Simulation summary

gas-phase reaction SiMe3(NEtMe) → SiMe3 + NEtMe; a collision-limit estimate on CCSD(T)//PBE0-D3(BJ) (remark: not checked against measurements); log10 of an upper bound on the high-pressure rate constant in s⁻¹ at 200 °C: -24.1; log10 of an upper bound on the high-pressure rate constant in s⁻¹ at 300 °C: -16.4; log10 of an upper bound on the high-pressure rate constant in s⁻¹ at 400 °C: -11.1